With harmonic transition-state theory on rev-vdW-DF2, we obtain for CH3CH2CHC(a) → CH3CHCHC(a) + H(a) on the Ir(111) facet (remark: this method missed its lab check on barriers) a log10 k_fwd (s⁻¹) at 200 °C of 6.0, a log10 k_fwd (s⁻¹) at 300 °C of 7.3, a log10 k_fwd (s⁻¹) at 400 °C of 8.1 and a log10(k_rev/s⁻¹) at 300 °C, per site at unit coverages of 6.7.